{"compound": "KCN", "space_group": "Pmmn", "method": "the RPA on two polymorphs", "RPA correction to the energy difference E − E_start [meV atom⁻¹]": 0.0, "RPA relative energy (starting structure as zero) [meV atom⁻¹]": 0.0, "decrease in energy relative to the starting polymorph on applying the RPA [meV atom⁻¹]": 0.0}